DFT results

crystal & method & remark & result \\
\hline
1L-InSe/1L-MoSe$_2$ & r²SCAN+rVV10 & - & interlayer binding energy per unit area 14.1 meV/Å²; interlayer distance 3.53 Å; interface dipole energy 0.0171 eV \\
1L-PtTe$_2$/1L-MoO$_3$ & r²SCAN+rVV10 & unreliable, as it has next to no gap & interlayer binding energy per unit area 16.5 meV/Å²; interlayer distance 3.09 Å \\
BiOCl on WSe2 & r²SCAN+rVV10 & - & interlayer binding energy per unit area 14.1 meV/Å²; interlayer distance 3.41 Å; interface dipole energy -0.0269 eV \\
1L-WTeSe/1L-SnSe & r²SCAN+rVV10 & - & interlayer binding energy per unit area 20.1 meV/Å²; interlayer distance 3.35 Å; interface dipole energy 0.0152 eV \\
Mo0.5W0.5S2 on ZrSe2 & r²SCAN+rVV10 & - & interlayer binding energy per unit area 15.6 meV/Å²; interlayer distance 3.40 Å; interface dipole energy -0.0354 eV \\
1L-WTeS/1L-W$_{0.5}$Mo$_{0.5}$S$_2$ & r²SCAN+rVV10 & - & interlayer binding energy per unit area 18.0 meV/Å²; interlayer distance 3.36 Å; interface dipole energy 0.0259 eV \\
1L-GaS/1L-PtO$_2$ & r²SCAN+rVV10 & - & interlayer binding energy per unit area 15.0 meV/Å²; interlayer distance 3.06 Å; interface dipole energy -0.103 eV \\
1L-HfNI/1L-PbBi$_2$Te$_4$ & r²SCAN+rVV10 & - & interlayer binding energy per unit area 14.1 meV/Å²; interlayer distance 3.74 Å; interface dipole energy -0.0925 eV \\
CdPSe3 on BiOBr & r²SCAN+rVV10 & - & interlayer binding energy per unit area 11.4 meV/Å²; interlayer distance 3.54 Å; interface dipole energy 0.0145 eV \\
MoSi2N4 on SnSb2Te4 & r²SCAN+rVV10 & - & interlayer binding energy per unit area 16.3 meV/Å²; interlayer distance 3.55 Å; interface dipole energy -0.125 eV \\
1L-arsenene/1L-HfNCl & r²SCAN+rVV10 & - & interlayer binding energy per unit area 11.4 meV/Å²; interlayer distance 3.56 Å; interface dipole energy 0.119 eV \\
Mg(OH)2 on In2Se3-tet & r²SCAN+rVV10 & - & interlayer binding energy per unit area 11.9 meV/Å²; interlayer distance 2.48 Å; interface dipole energy -0.116 eV \\
1L-WTe$_2$/1L-MoTeS & r²SCAN+rVV10 & unreliable, as it has next to no gap & interlayer binding energy per unit area 18.1 meV/Å²; interlayer distance 3.56 Å; interface dipole energy -0.229 eV \\
1L-PbI$_2$/1L-MoSeTe & r²SCAN+rVV10 & - & interlayer binding energy per unit area 11.7 meV/Å²; interlayer distance 3.87 Å; interface dipole energy -0.0218 eV \\
1L-In2Se3-tet/1L-GaSe & r²SCAN+rVV10 & - & interlayer binding energy per unit area 11.9 meV/Å²; interlayer distance 3.53 Å; interface dipole energy 0.0256 eV \\
LaOBr on PtSe2 & r²SCAN+rVV10 & - & interlayer binding energy per unit area 11.5 meV/Å²; interlayer distance 3.52 Å; interface dipole energy -0.104 eV \\
1L-ScOBr/1L-PtSe$_2$ & r²SCAN+rVV10 & - & interlayer binding energy per unit area 10.8 meV/Å²; interlayer distance 3.50 Å; interface dipole energy -0.0866 eV \\
1L-WSeS/1L-PtSSe & r²SCAN+rVV10 & - & interlayer binding energy per unit area 16.0 meV/Å²; interlayer distance 3.45 Å; interface dipole energy 0.0170 eV \\
1L-GaGeTe/1L-W$_{0.75}$Mo$_{0.25}$S$_2$ & r²SCAN+rVV10 & - & interlayer binding energy per unit area 15.2 meV/Å²; interlayer distance 3.63 Å; interface dipole energy -0.0677 eV \\
1L-GeI$_2$/1L-HfSSe & r²SCAN+rVV10 & - & interlayer binding energy per unit area 11.8 meV/Å²; interlayer distance 3.60 Å; interface dipole energy -0.0915 eV \\
1L-MgCl$_2$/1L-SnS & r²SCAN+rVV10 & - & interlayer binding energy per unit area 11.0 meV/Å²; interlayer distance 3.48 Å; interface dipole energy -0.185 eV \\
PtTeSe on WSSe & r²SCAN+rVV10 & - & interlayer binding energy per unit area 16.3 meV/Å²; interlayer distance 3.47 Å; interface dipole energy 0.150 eV \\
1L-TiNBr/1L-MoS$_2$ & r²SCAN+rVV10 & - & interlayer binding energy per unit area 13.6 meV/Å²; interlayer distance 3.43 Å; interface dipole energy -0.0837 eV \\
CaFI on WS2 & r²SCAN+rVV10 & - & interlayer binding energy per unit area 12.9 meV/Å²; interlayer distance 3.66 Å; interface dipole energy -0.0775 eV \\
BiTeBr on PtSSe & r²SCAN+rVV10 & - & interlayer binding energy per unit area 11.6 meV/Å²; interlayer distance 3.46 Å; interface dipole energy 0.00464 eV \\
1L-CaFI/1L-MoSTe & r²SCAN+rVV10 & - & interlayer binding energy per unit area 12.6 meV/Å²; interlayer distance 3.95 Å; interface dipole energy -0.0557 eV \\
MgBr2 on HfNCl & r²SCAN+rVV10 & - & interlayer binding energy per unit area 10.9 meV/Å²; interlayer distance 3.45 Å; interface dipole energy 0.0119 eV \\
1L-CaI$_2$/1L-InSe & r²SCAN+rVV10 & - & interlayer binding energy per unit area 9.01 meV/Å²; interlayer distance 3.70 Å; interface dipole energy -0.0472 eV \\
1L-SnO/1L-SnS$_2$ & r²SCAN+rVV10 & - & interlayer binding energy per unit area 10.6 meV/Å²; interlayer distance 3.87 Å; interface dipole energy -0.0688 eV \\
1L-PtTe$_2$/1L-HfS$_3$ & r²SCAN+rVV10 & unreliable, as it has next to no gap & interlayer binding energy per unit area 16.5 meV/Å²; interlayer distance 3.54 Å; interface dipole energy -0.0748 eV \\
1L-WSe$_2$/1L-ZrNCl & r²SCAN+rVV10 & - & interlayer binding energy per unit area 14.5 meV/Å²; interlayer distance 3.49 Å; interface dipole energy 0.0637 eV \\
1L-PtTeSe/1L-ZrSe$_2$ & r²SCAN+rVV10 & - & interlayer binding energy per unit area 14.6 meV/Å²; interlayer distance 3.35 Å; interface dipole energy -0.0279 eV \\